Calculated properties

| compound | case | functional | volume per atom [Å³ per atom] |
|---|---|---|---|
| 211 MAX phase AlTi2C | (10-10) biaxial strain, ε = +1.5% | HSE | 14 |